Simulation summary

| Formula | System | Theory | Remark | Hf 4f7/2 core-level binding energy (CLBE, from the surface's pre-adsorption vacuum level, aligned to one measured peak) [eV] |
|---|---|---|---|---|
| hydroxylated monoclinic HfO2(-111) surface (2.3 terminal OH/nm², 2.3 bridging OH/nm²) | surface Hf atom (bonded to 6 O, and to Br of the adsorbate; 1.6 Å below the adsorbate-free surface's top heavy atom; one of 3 alike) beside reacted SiBr4 (split into Br3Si (on Hf and O) and Br (on Hf)), surface coverage 0.76 nm⁻² | PBEsol ΔSCF on r2SCAN+rVV10 geometries | its lab check passed, but had no case like this; its calibration, in a metal, may not carry over; other products may be lower; less sure for a transition metal in a compound | 21.22 |